When Co$_{44}$Ni$_{33}$B$_{23}$ glass is calculated with r2SCAN (remark: a learned potential made the glass), the density is 8.253 g/cm³, the mean coordination is 11.8, the mean bond length is 2.376 Å and the formation energy is 0.000749 eV/atom. When amorphous Ge$_{10}$Te$_{58}$Se$_{32}$ is calculated with r2SCAN with HSE06's shift (remark: a learned potential made the glass), the refractive index at 1550 nm is 4.099. When amorphous Si47La39Al14 oxide is calculated with r2SCAN with HSE06's shift (remark: a learned potential made the glass), the refractive index at 633 nm is 1.768. When amorphous Si$_{39}$C$_{35}$H$_{16}$O$_{10}$ (2.355 g/cm3) is calculated with r2SCAN+rVV10 (remark: a learned potential made the glass), the Young's modulus is 164 GPa, the mean bond length is 1.874 Å, the formation energy is -0.330 eV/atom and the pressure is -4.9 GPa. When amorphous Fe59B23Hf18 is calculated with r2SCAN (remark: a learned potential made the glass), the density is 9.391 g/cm³, the mean coordination is 11.8, the mean bond length is 2.560 Å and the formation energy is -0.0772 eV/atom. When amorphous 72.6ZrO$_{2}$–20.4Al$_{2}$O$_{3}$–7Nb$_{2}$O$_{5}$ (mol%) is calculated with r2SCAN (remark: a learned potential made the glass), the static dielectric constant is 19.6. We ran r2SCAN with HSE06's shift on amorphous As$_{30}$Sb$_{24}$Te$_{26}$Se$_{20}$ (remark: a learned potential made the glass) and found that its refractive index at 1550 nm is 4.079. We ran r2SCAN on amorphous La51Al49 oxynitride with 13% N (remark: a learned potential made the glass) and found that its static dielectric constant is 19.1. We ran r2SCAN+D3 on amorphous As$_{37}$Si$_{20}$Se$_{43}$ (remark: a learned potential made the glass) and found that its formation energy is -0.148 eV/atom. When amorphous Zr$_{0.54}$Sr$_{0.4}$Sc$_{0.06}$O$_{1.142}$N$_{0.285}$ is calculated with r2SCAN (remark: a learned potential made the glass), the static dielectric constant is 18.3. We ran r2SCAN+rVV10 on amorphous 56.2ZnO–31.5HfO$_{2}$–12.4Ga$_{2}$O$_{3}$ (mol%) (remark: a learned potential made the glass) and found that its density is 6.893 g/cm³, its Young's modulus is 117 GPa, its mean coordination of the cations is 4.88, its mean bond length is 2.006 Å and its formation energy is -2.42 eV/atom. When amorphous Si57Y17Al14Ti12 oxide is calculated with r2SCAN (remark: a learned potential made the glass), the static dielectric constant is 7.32. We ran r2SCAN with HSE06's shift on amorphous 83.7HfO$_{2}$–16.3Nb$_{2}$O$_{5}$ (mol%) (remark: a learned potential made the glass) and found that its calculated Tauc gap is 4.34 eV and its refractive index at 633 nm is 2.137. When amorphous 63.9Ta$_{2}$O$_{5}$–21.3TiO$_{2}$–14.8ZrO$_{2}$ (mol%) is calculated with r2SCAN with HSE06's shift (remark: a learned potential made the glass), the calculated Tauc gap is 4.51 eV and the refractive index at 633 nm is 2.144. We ran r2SCAN with HSE06's shift on amorphous Al63La37 oxynitride with 29% N (remark: a learned potential made the glass) and found that its calculated Tauc gap is 4.15 eV and its refractive index at 633 nm is 2.002. When amorphous Si$_{0.74}$Al$_{0.16}$B$_{0.1}$O$_{1.181}$N$_{0.459}$ is calculated with r2SCAN+rVV10 (remark: a learned potential made the glass), the density is 2.530 g/cm³, the Young's modulus is 111 GPa, the mean coordination of the cations is 3.86, the mean bond length is 1.664 Å and the formation energy is -2.32 eV/atom. When amorphous Hf$_{0.5}$Si$_{0.5}$O$_{0.8}$N$_{0.8}$ is calculated with r2SCAN (remark: a learned potential made the glass), the static dielectric constant is 14.5. When amorphous 63.4SiO$_{2}$–22Ta$_{2}$O$_{5}$–14.6SrO (mol%) is calculated with HSE06 (remark: a learned potential made the glass), the calculated gap with tail states is 5.11 eV. When amorphous 60In$_{2}$O$_{3}$-40Ga$_{2}$O$_{3}$ (mol%) is calculated with r2SCAN (remark: a learned potential made the glass), the static dielectric constant is 16.4. When amorphous 78.9SiO$_{2}$–14.3La$_{2}$O$_{3}$–6.9ZnO (mol%) is calculated with r2SCAN with HSE06's shift (remark: a learned potential made the glass), the refractive index at 633 nm is 1.653. We ran r2SCAN with HSE06's shift on amorphous Sb$_{25}$Ge$_{24}$Te$_{51}$ (remark: a learned potential made the glass) and found that its refractive index at 1550 nm is 4.968. When amorphous 36.1Ta$_{2}$O$_{5}$–25.9TiO$_{2}$–23.1GeO$_{2}$–15ZrO$_{2}$ (mol%) is calculated with r2SCAN with HSE06's shift (remark: a learned potential made the glass), the calculated Tauc gap is 4.46 eV and the refractive index at 633 nm is 2.094. We ran r2SCAN on amorphous Al36Y35Sc29 oxide (remark: a learned potential made the glass) and found that its calculated gap with tail states is 4.13 eV. When amorphous Si$_{61}$N$_{25}$H$_{14}$ (2.332 g/cm3) is calculated with r2SCAN (remark: a learned potential made the glass), the static dielectric constant is 12.9. When amorphous Si$_{78}$C$_{22}$ (2.153 g/cm3) is calculated with r2SCAN+rVV10 (remark: a learned potential made the glass), the Young's modulus is 113 GPa, the mean bond length is 2.194 Å, the formation energy is 0.354 eV/atom and the pressure is -5.1 GPa. When amorphous Si$_{0.9}$Sr$_{0.1}$O$_{1.222}$N$_{0.452}$ is calculated with r2SCAN (remark: a learned potential made the glass), the formation energy is -2.364 eV/atom. We ran r2SCAN with HSE06's shift on amorphous Ge$_{45}$As$_{8}$Se$_{28}$Te$_{19}$ (remark: a learned potential made the glass) and found that its refractive index at 1550 nm is 3.987. We ran r2SCAN with HSE06's shift on amorphous Ge$_{33}$Se$_{47}$Te$_{20}$ (remark: a learned potential made the glass; this method failed a lab check: Tauc gap, between like materials) and found that its calculated Tauc gap is 1.15 eV. When amorphous Ge$_{36}$S$_{64}$ is calculated with r2SCAN+rVV10 (remark: a learned potential made the glass), the density is 2.876 g/cm³, the Young's modulus is 20.0 GPa, the mean coordination is 2.69, the mean bond length is 2.244 Å and the formation energy is -0.277 eV/atom. When Ni$_{50}$Y$_{50}$ glass is calculated with r2SCAN (remark: a learned potential made the glass), the density is 6.034 g/cm³, the mean coordination is 11.7, the mean bond length is 3.042 Å and the formation energy is -0.279 eV/atom. When amorphous 51Ta$_{2}$O$_{5}$–29Al$_{2}$O$_{3}$–20Nb$_{2}$O$_{5}$ (mol%) is calculated with r2SCAN with HSE06's shift (remark: a learned potential made the glass), the calculated Tauc gap is 4.49 eV and the refractive index at 633 nm is 2.014. When amorphous Si$_{28}$Sb$_{9}$Te$_{63}$ is calculated with r2SCAN (remark: a learned potential made the glass), the static dielectric constant is 14.4.